DFT results

PET-OMAD-S (machine-learned potential) run on tetragonal IrRh₂Al₃ in P4/mmm, #123 finished: formation enthalpy = -1.04 eV per atom